Compound  Space group  Functional  Remark  Result
GaCr3Se5  C2/m, No. 12  r²SCAN  has imaginary modes  most imaginary phonon frequency -26 cm-1
CuGa2O(SeO3)3  Pmna, No. 53  r²SCAN  has imaginary modes  most imaginary phonon frequency -41 cm-1; highest phonon frequency 885 cm-1; highest longitudinal phonon frequency at gamma 883 cm-1